We ran PBEsol on MnCoNi2B4 (No. 6) (remark: doubtful: the run may have ended in a false, metastable or unconverged electronic or spin state) and found that its magnetization M is 0.0 μ_B/atom. When K4Zn4As2BiSb (No. 107) is calculated with HSE06, the atomic volume is 27 Å³/atom.